We ran r2SCAN+rVV10 on TlNbO3 in P4mm, no. 99 and found that its formation energy is -2.31 eV/atom.